PBEsol predicts that Fe3Co3Ni2 (space group No. 71) (remark: without LO-TO splitting) has a highest Γ-point phonon frequency of 315 1/cm.
SevenNet-l3i5+D3(BJ) (machine-learned potential) predicts that H2GaCl5 (space group No. 1) (remark: without LO-TO splitting) has a highest Γ-point phonon frequency of 2691 1/cm.